DFT results

S₃SeSn₂ (space group R3̄m)
functional: LDA
SnSe₂–SnS₂ mixing energy (R3̄m endmembers as reference): 4.285 meV per atom